Simulation summary

[PBEsol] Zr3Co3Ge2Si in No. 174: net moment = 0.05 μB per atom
[WC] Co2VSi in No. 225, constrained to the Co2FeSi lattice: net moment = 0.67 μB per atom
[LDA] MnAuAl4 in I422, +1.5% uniaxial strain along [001]: net moment = 0.28 μB per atom
[LDA] Co3C in Pnma, -1.2% uniaxial strain along [100]: net moment = 0.76 μB per atom
[PBE] CoCuAl2 in R3m, +1% biaxial strain in the (10-10) plane: net moment = 0.26 μB per atom
[PBE] MgCoGa4 in No. 140: net moment = 0.00 μB per atom
[vdW-DF-C09] LiCo3O6 in No. 12, ε_biax = +2% in the (001) plane, all other strains zero: net moment = 0.20 μB per atom
[PBE] LaCoCu12 in No. 226: net moment = 0.00 μB per atom